DFT results

compound, symmetry, system, theory, remark, result
CdNSc3, Pm-3m, -, r2SCAN, -, formation energy -1.12 eV per atom
MgZnO2, I41/amd, -, r2SCAN, -, shear modulus 101 GPa; Young's modulus 255 GPa
GaRh2Zr(100), I4/mmm, -, r2SCAN, -, surface energy 2.02 J/m²
La5Tl2Bi2, Cmce, (100) surface, "the study of a molecule's splitting in DFT (r2SCAN, on a path from the gas that only a learned potential relaxed)", on (100), barrier to splitting gaseous H2 in r2SCAN 0 eV